Simulation summary

| formula | symmetry | case | theory | electron affinity χ [eV] |
|---|---|---|---|---|
| monoclinic ordered W<sub>0.75</sub>Mo<sub>0.25</sub>STe | Cm | two-dimensional structure, 2-layer | HSE06 | 3.64 |
| rhombohedral GeRhTe<sub>3</sub> | R-3 | two-dimensional structure, 3-layer | LDA | 4.74 |
| MgCd2Zn2Se5 | R3m | (11-20) surface, 4.1 Å film | r2SCAN | 3.44 |
| orthorhombic N<sub>6</sub>OP<sub>4</sub> | Pnnm | (010)-oriented surface, 10.3 Å thick layer | HSE06 | 3.69 |
| CuZnGaSe3 | Cm | (010) surface, 5.9 Å film | HISS | 3.89 |
| rhombohedral F<sub>3</sub>HgNa | R3c | (11-20)-oriented surface, 11.7 Å thick layer | r²SCAN+D3(BJ)-ATM | 5.03 |
| trigonal BInP<sub>2</sub> | P3m1 | (11-20)-oriented surface, 9.0 Å thick layer | r²SCAN+SOC | 4.16 |
| KCaAs | P4/nmm | (100) surface, 12.7 Å film | HSE03 | 2.37 |